{"compound": "Al3MgCa4", "space_group": "Pbcm, #57", "method": "DFT (r2SCAN)", "field gradient Vzz (Mg) [×10²¹ V/m²]": -2.08, "field gradient's asymmetry (Mg)": 0.43, "quadrupole coupling size (Mg) [MHz]": 10.0, "highest NQR line (Mg) [MHz]": 2.90}
{"compound": "CuNiBa2Sb2", "space_group": "P-6m2, #187", "method": "r²SCAN+rVV10", "spin polarisation of current [%]": -5}